Computed values

With hybrid DFT (HSE06), we obtain for monoclinic MnSc$_2$Se$_2$S$_2$ in Cm a net spin moment of 0.0 μ_B/atom.
With DFT (r2SCAN), we obtain for ZrMo8O26 in P-1 (remark: without LO-TO splitting) a maximum zone-center phonon frequency (no LO-TO splitting) of 1020 cm-1.
With r²SCAN+rVV10, we obtain for hexagonal CuZn in P$\bar{6}$m2 a rigidity modulus of 46 GPa and an elastic modulus of 123 GPa. As measured, CuZn (Pm-3m) has a shear modulus of 36.9 GPa (298 K, Hill average of single-crystal elastic constants, ultrasonic). As measured, CuZn (bcc) has a Young's modulus of 98.067 GPa (polycrystal).
Calculations on tetragonal ScTiNi$_2$ in P4/mmm with DFT (r2SCAN) yield a ρ of 5.99 g cm⁻³, an energy above the lowest-energy combination of other phases of 26 meV per atom, a cohesion energy of 4.92 eV atom⁻¹ and a N(E$_F$) of 0.91 per eV per atom.
With Boltzmann equation in the hybrid HSE06, we obtain for tetragonal Pt$_2$TiO$_6$ in P4$_2$/mnm (temperature: 300) a mean phonon thermal conductivity at room temperature from Boltzmann transport with the HSE06 hybrid functional of 33.76 W/m-K, a LTC in the most thermally resistive direction at room temperature from the phonon Boltzmann equation at the HSE06 level of 30.40 W/m-K, a κ$_L$ anisotropy (max/min) at room temperature from the HSE06 phonon BTE of 1.33, a mean frequency-normalised phonon linewidth at room temperature from HSE06 Boltzmann transport of 0.73 % and a fractional contribution of the wave-like channel to κ$_{ph}$ at room temperature (BTE, HSE06 force constants) of 1.10 %.
Calculations on tetragonal MgSnAs$_2$ in P$\bar{4}$m2 with r²SCAN+rVV10 yield a formation enthalpy of -0.4 eV atom⁻¹.
Calculations on orthorhombic SrTa$_2$O$_6$ in Amm2 with hybrid DFT (HSE06) yield a computed bandgap energy of 4.0 eV. In the lab, SrTa2O6 (phase not stated) shows a band gap of 4.4 eV (powder).
With DFT (r2SCAN), we obtain for monoclinic BaLaNbVO$_6$ in C2/m a computed bandgap energy of 0.6 eV.
Calculations on monoclinic TiNbVO$_6$ in Pc with DFT (r2SCAN) yield a ρ of 4.89 g cm⁻³, an energy above the lowest-energy combination of other phases of 7 meV per atom and a cohesion energy of 6.61 eV atom⁻¹.
With DFT (r2SCAN), we obtain for tetragonal BaPr$_2$Te$_2$F$_4$ in I4/mmm a formation enthalpy of -3.3 eV atom⁻¹.
Calculations on tetragonal BaLa$_2$ZnTeS$_4$ in I4/mcm with DFT (r2SCAN) yield a cell volume per atom of 26 Å³ per atom.
With hybrid DFT (HSE06), we obtain for Hf3SnO8 in Immm a computed direct gap E$_g$^dir of 4.48 eV.